DFT results

(112̄0)-oriented SiGe surface (#166), 3.9 Å film, hydrogen-capped; DFT (PBE); electron affinity χ 2.76 eV
(010)-oriented Ga₂Al₃Sb₅ surface (#8), 8.8 Å film; PBE+D3(BJ); electron affinity χ 4.02 eV